RPBE at r²SCAN's lattice run on alpha-quartz SiO2 (P3221), C on O's site next to interstitial H, charge 0, C1 symmetry, local vibrational mode: the 2nd highest of 2, a bend or wag of H across its bond to C, in a phonon gap (remark: its lab check passed, but had no case like this) finished: ν_harm = 905 1/cm